* (112̄0) Ba₂Ag₂PBi surface (space group P6̄m2, no. 187), 7.1 Å film: r2SCAN+D3(BJ) ionization potential 3.70 eV
* GeSSe, I on the Se site (I_Se) in a sheet, 1 in 12: SCAN (remark: doubtful) work function 5.89 eV
* Ag2BrI (space group R3m), (11-20) surface, 6.7 Å film: DFT (PBEsol) surface energy 0.07 J/m2
* rock-salt RbH (space group Fm-3m), (110) surface, 12.6 Å film: DFT (PBE) (remark: doubtful: it includes the strain energy of another functional's geometry) surface energy 0.25 J/m2
* NbSi₃C₄ (space group P3m1, no. 156): DFT (r2SCAN) lattice constant a 3.133 Å, lattice constant c 10.62 Å
* MnFePBr (space group Pmm2, no. 25), 2D sheet, 3 layers: rVV10 density of states within about 0.2 eV of the Fermi level 0.676 states/eV per atom, spin polarisation near the Fermi level 41.95 %, largest spin moment on one atom 2.444 μB
* TiVO₄ (space group Cmmm, no. 65), neutral Ti-site vacancy (v_Ti), 24-atom cell: DFT (PBE) mean outward shift of the defect site's first shell of neighbours 0.191 Å, largest shift of a host atom 0.256 Å
* Ge5Si (space group Cm), In substituting for Ge (next to 2 Ge and 2 Si), under +1% of biaxial strain in the (001) plane, 1 in 25: DFT (PBE) (remark: doubtful: it includes the strain energy of another functional's geometry) substitution energy 0.71 eV
* rock-salt LiCl (space group Fm-3m), (110) surface, 10.7 Å film: PBE+D3(BJ) ionization potential 6.71 eV
* Rb₂Hg₇ (space group P3̄m1, no. 164): optB86b-vdW formation energy -0.24 eV/atom
* Hf₅Nb₃C₈ (space group P4/mmm, no. 123): LDA (VWN) density of states within about 0.4 eV of the Fermi level 0.251 states/eV per atom
* (110) chalcopyrite CaGeN₂ surface, 7.7 Å film: PBEsol+D3(BJ) ionization potential 4.59 eV